First-principles data

Crystal & Symmetry & System & Functional & Remark & Result \\
\hline
Mo on Rh(111)-supported pseudomorphic bilayer Ru (one adatom) & - & - & r²SCAN+rVV10 & not checked against measurements; the slab's magnetism may be an artefact; the added element's arrangement is assumed & E$_a$ for hopping along the fast-diffusion direction 0.632 eV \\
carborundum & P6$_3$mc, No. 186 & As dopant on the Si sublattice at the C core of the 90° Shockley partial on the basal plane, 4H polytype, Burgers vector 1/3⟨1-100⟩, line along ⟨11-20⟩, glide plane (0001), core structure: glide set, with the double-period reconstruction, one defect per 12.3 Å of line & HSE06 on r²SCAN geometries & the same calculation in r2SCAN missed its lab check in Si & segregation energy to the dislocation with E$_F$ at VBM + 0.49 eV, sign chosen so that positive means attraction 0.28 eV; segregation energy to the dislocation with E$_F$ at VBM + 2.91 eV, sign chosen so that positive means attraction 1.34 eV \\
gaseous AlMe(OH)2⁻ & - & doublet, anion of: dihydroxo(methyl)aluminium & ωB97X-D3(BJ) & the ion is at best metastable & zero-point energy 1.671 eV \\
a free-standing (100) film of 6 cation layers cut from polar orthorhombic (Pca21) Hf0.5Zr0.5O2 & - & polar axis c, Hf and Zr in alternate planes, 1×2 cell, bare, doped with 1 Ge for Hf per 51 Å² cell, dopants in the second cation layer at the face with the lower vacuum level before doping & PBEsol on r²SCAN+rVV10 geometries & the same calculation in r2SCAN+rVV10 missed its lab check; includes the doped film's leaving its phase with the dopants in the middle & segregation energy from the film's middle (negative if favorable) -0.030 eV per Ge \\
CH2NH2 adsorbed on Co(0001) & - & - & optB88-vdW//rev-vdW-DF2 & the same calculation in rev-vdW-DF2 missed its lab check & E$_f$ [CH$_4$(g)/NH$_3$(g)/H$_2$(g) reference] 0.63 eV \\
gaseous ethyldimethylamine (NEtMe2) & - & C atom (bonded to 2 H, N and C), isolated-molecule calculation & PBEsol ΔSCF on r²SCAN+rVV10 geometries & - & C 1s XPS binding energy on the vacuum scale with single-line experimental calibration 291.26 eV; ΔBE(C 1s) vs. gas-phase CH$_4$ (reference C bonded to 4 H) 0.42 eV \\
amorphous mixed oxide of indium, gallium and zinc in the atomic proportions 2:2:1 & - & O atom (bonded to 1 In and 2 Ga; 2.70 Å from the defect) at interstitial H (charge -1; as H on metal; nearest metals In at 1.8 Å, Ga at 2.7 Å, In at 2.9 Å, Ga at 3.3 Å and Ga at 3.7 Å) & HSE06 on r²SCAN geometries & such values missed their lab check; a learned potential made the glass; usually not the lowest form at this charge; includes a lasting rearrangement of the glass & ¹⁷O quadrupole coupling constant (C_Q) 6.26 MHz \\
near-interface N vacancy in SiO$_2$/Si$_3$N$_4$ & - & distance to interface 2 = 5.0 Å, in a-Si$_3$N$_4$, Si coordination number 3 & HSE06 & one site in one model; this method missed its lab check & defect effective U parameter centered on charge state 0 -1.07 eV \\
atomic H adsorbed on Co/Si-terminated CoSi(100) precovered with 12.8 Si per nm² & - & 1.17 nm² cell & RPBE//rev-vdW-DF2 & the same calculation in rev-vdW-DF2 missed its lab check on clean surfaces; the surface itself rearranges & formation energy referenced to gas-phase H$_2$ -0.11 eV; shift in adsorption energy vs. the clean surface (positive if weaker) 0.01 eV \\
hafnium metal & P6$_3$/mmc, No. 194 & bismuth on a hafnium site at an I2-type (0001) stacking fault & r2SCAN & - & nearest-neighbor distance of Bi on the site nearest the fault plane 3.178 Å; distance between Bi and its closest neighboring atom, far from the fault 3.164 Å; relaxation volume at a bulk-like site far from the fault plane 1.3 Å³ \\
gaseous YH3 & - & name: yttrium trihydride & CCSD(T)//ωB97X-D3(BJ) & not checked against measurements & vertical ionisation energy (VIE) 9.58 eV; IE_ad (rearranged cation structure) 7.56 eV; EA_v 0.54 eV; adiabatic electron affinity 0.89 eV; VDE of the anion 1.03 eV \\
single N-for-O substitution in an amorphous oxide with cation composition In:Ga:Zn = 1:1:4 & - & O site originally coordinated by Ga (1.84 Å), two Zn (1.99 and 2.25 Å) and In (2.18 Å) & r2SCAN & a learned potential made the glass; not checked against measurements, and a related check on crystals missed; one site in one model & (−/+) level relative to the valence band maximum 0.30 eV \\
*MoONCl$_3$ + *H → *MoONCl$_2$ + *HCl over Mo/N-terminated β-phase Mo$_2$N(001) & - & - & r²SCAN+rVV10//rev-vdW-DF2 & this method puts whole depositions too far uphill & Δ$_r$E for separately adsorbed species 0.49 eV \\
[VOF$_3$(H$_2$O)$_2$] in water & - & singlet with a distorted octahedral ligand arrangement & ωB97M-V/SMD//B3LYP-D4 with no outer waters & - & E(HOMO) -12.061 eV; lowest virtual orbital energy ε$_L$ (possibly a diffuse state) -1.413 eV; implicit solvation energy -100.3 kJ mol⁻¹; electric dipole moment (μ) 10.45 D \\
Ru(0001) bearing 8.9 terrace F per nm² & - & etch step *RuOF2 + *F → RuOF3(g) (the Ru is an adatom, and takes F from the terrace), 1.01 nm^2 surface supercell & RPBE//r²SCAN+rVV10 & not checked against measurements; the open-shell product is less sure & max_(i<j) (E$_j$ − E$_i$) along the reaction path, including desorption 1.26 eV \\
Ti substituting for Al at the (211) twin boundary in θ-CuAl2 & - & substituting for Al 1.1 Å from the boundary plane, one solute atom per 0.74 nm² & r2SCAN & not checked against measurements & E$_{seg}$ relative to a substitutional site in bulk CuAl$_2$ (negative if bound) -0.57 eV \\
AlN(0001), with NH2 on three in four of the top Al atoms and NH3 on the rest & - & reaction Mo(CO)6 → Mo(CO)5* + CO, 1.00 nm² cell, gas at 10 Pa & transition-state theory on HSE06-D3(BJ)//r²SCAN+rVV10 & r2SCAN+rVV10 missed its lab check on sticking probabilities; the polar slab has an unscreened field & log10(r$_{net}$ / s⁻¹) per site at 150 °C, competing reactions neglected -11.0; log10(r$_{net}$ / s⁻¹) per site at 250 °C, competing reactions neglected -8.8; log10(r$_{net}$ / s⁻¹) per site at 350 °C, competing reactions neglected -7.3; log10(r$_{net}$ / s⁻¹) per site at 450 °C, competing reactions neglected -6.2 \\
gaseous PtCl4 & - & - & ωB97M-V//PBE0-D3(BJ) & - & ground-spin-state multiplicity 3 \\
Si$_{0.75}$Ge$_{0.25}$(001)/SiO$_2$ interface with Si$_{0.75}$Ge$_{0.25}$ pseudomorphically strained to Si & - & Si dangling bond (backed by two Si and one Ge, a model of the Pb1 centre) near the interface, 1.0 Å into the Si0.75Ge0.25 from interface 1, total charge +1, reaction: Si-H + H on an anion → bare Si + H2 & HISS + transition-state theory with a kT/h prefactor & one path at one site in one model; the H2 is bound to the site; the reactants have a lower arrangement; the same calculation in HSE06 missed its lab check & order of magnitude, log10(k/s⁻¹), of the forward rate with zero-point vibrational energy correction at 125 °C 9.6; order of magnitude, log10(k/s⁻¹), of the forward rate with zero-point vibrational energy correction at 400 °C 11.2 \\
Ag & Fm-3m & A step (close-packed, with a square microfacet) on the (111) surface, unreconstructed, one layer high, from the vicinal (557) surface with terraces 14.1 Å wide & PBEsol & the same calculation in r2SCAN+rVV10 missed its lab check; not converged with the slab's thickness or the k-mesh & E$_{step}$ per period along the step 246 meV; formation energy per unit length of step edge 85.8 meV/Å \\
charge-compensated Gd/Sc co-doped polar orthorhombic Hf$_{0.5}$Zr$_{0.5}$O$_2$ (Pca2_1) with Gd on 6.25% and Sc on 6.25% of cation sites and vacancies on 3.12% of O sites & - & cell and ions relaxed to zero stress, single Hf$_{14}$Zr$_{14}$Gd$_2$Sc$_2$O$_{62}$ SQS cell & HSE06 & not checked against measurements; the polar phase is strongly distorted & a lattice parameter 5.230 Å; cell parameter b 5.078 Å; cell length c 5.116 Å \\
bare W(100) & - & one impact of a neutral 25 eV He atom, incident along the normal, on a line that passes 0.35 Å from W 1.5 Å below the top and 1.87 Å from W 3.1 Å below the top, slab at 0 K & r²SCAN molecular dynamics & not checked against measurements; one trajectory, not a mean & exit energy of the reflected He 22.43 eV; E$_f$/E$_i$ of the scattered He 89.7 %; θ$_{out}$ of reflected He w.r.t. the surface normal 36 °; angle between the incident and final velocities of the scattered He 144 ° \\
SnO2 (P42/mnm) with Bi on 2.08% of the Sn sites (5.7×10²⁰ cm⁻³) & - & periodic array of neutral dopants, at the undoped r2SCAN lattice & r2SCAN & not checked against measurements & mean stress-free linear lattice strain 0.179 %; eigenstrain along the c axis 0.210 %; stress-free strain perpendicular to c 0.163 %; linear lattice strain per unit dopant concentration 3.11 Å³; theoretical bandgap variation arising from impurity-induced lattice strain alone -0.063 eV \\
hydrolytic cleavage of the silicon–oxygen bond of the SiO$_2$ model compound SiF$_3$-OSi(OH)$_3$ by H$_3$O⁺ in aqueous acid & - & plus 3 explicit H2O, etchant conc. 1 M, proceeding associatively & ωB97M-V/C-PCM//B3LYP-D4 & this method missed its lab check; the change with temperature is unreliable; probably too high, as the hydronium must stay beside the bond & log10 of the Eyring rate constant per bond (s⁻¹) at 80 °C and 1 M etchant -1.4; log10 of the Eyring rate constant per bond (s⁻¹) at 160 °C and 1 M etchant -0.9 \\